orthorhombic Cs1 S4 Si1 Tb1 (space group P2_12_12_1) | r²SCAN+rVV10 | Cs RMS displacement per axis at 0 K: 0.051 Å | Tb RMS displacement per axis at 0 K: 0.037 Å | Si RMS displacement per axis at 0 K: 0.049 Å | S RMS displacement per axis at 0 K: 0.054 Å